Simulation summary

Formula & Space group & System & Theory & Remark & Result \\
\hline
InTa4 & C2/m, monoclinic & - & r²SCAN & - & total magnetic moment per atom 0.0 μ_B/atom \\
Ca2Cl5In & P2_1/c, monoclinic & - & r²SCAN+U, scaled to measurement & - & r2SCAN+U-derived photon energy of Mn(II) emission 2.05 eV \\
IrSiTi & Pnma, orthorhombic & - & r²SCAN & - & modulus of rigidity (G) 112 GPa; E-modulus 288 GPa \\
H2NV8 (100) surface & C2/m, monoclinic & - & r²SCAN & - & WF 4.3 eV \\
BiMg2O2(AsO4) & Cmcm & - & r²SCAN & - & elongation of the Wulff shape 1.24; flatness of the Wulff polyhedron 1.056; fraction of the Wulff shape covered by the predominant {hkl} family 38 %; average surface energy γ_avg of the Wulff particle 0.85 J/m2; 5 nm particle formation energy -1.989 eV/atom; equilibrium crystal shape (ECS) sphericity Ψ 0.92 \\
AgBi8Ga15P8 & C2, monoclinic & - & r²SCAN+rVV10 & - & total magnetic moment per atom 0.0 μ_B/atom \\
Ba3MgIr2O9 & P63/mmc & - & r²SCAN & - & bulk modulus 121 GPa \\
pyrochlore Lu2O7Ru2 (211) surface & - & on: cation & r²SCAN & with the H2O and NH3 split & H2O adsorption energy minus NH3 adsorption energy on a metal/metalloid cation 0.71 eV \\
DyPt2In & P63/mmc & (21-30) surface & r²SCAN & - & specific surface energy 1.4 J/m2 \\
GeIr3Np2 & P6_3/mmc, hexagonal & - & r²SCAN & - & maximum on-site magnetic moment 3.34 Bohr magnetons; saturation magnetization 0.00 T; abs((N_↑ − N_↓)/(N_↑ + N_↓)) at EF 0.00 %; energy of the lowest non-ferromagnetic order relative to the ferromagnetic state -43 meV per magnetic atom \\
C3N2Zr5 & R-3m, rhombohedral & - & r²SCAN, quasi-harmonic to first order & - & average linear CTE at 300 K (r2SCAN) 6.2 10⁻⁶/K; r²SCAN mean coefficient of linear thermal expansion (CLTE) between 300 and 1000 K 7.3 10⁻⁶/K; r2SCAN Grüneisen parameter γ at 300 K 1.76; thermal pressure coefficient αK_T at 300 K calculated with r²SCAN 4.44 MPa/K \\
SrP & P-62m & start: r²SCAN & G0W0 from r²SCAN & - & minimum direct G0W0 band gap (r2SCAN starting point) 2.12 eV; energy difference between the lowest direct and fundamental quasiparticle gaps (G₀W₀, r²SCAN starting point) 0.59 eV \\